Ir2Si in Fm-3m
functional: DFT-LDA
lowest zone-center optical phonon frequency (negative if imaginary): 163.5 cm-1